PtBaSeO6 (space group P312) by MS1 → formation energy from the elements -1.33 eV atom⁻¹
RbAcTe2 (space group P63/mmc) by r2SCAN → formation energy from the elements -1.78 eV atom⁻¹